Calculated properties

We ran DFT-r2SCAN on HgSnSe (space group Cmme) and found that its electronic DOS in a window of about ±0.2 eV centered on the Fermi energy is 0.119 states/eV per atom.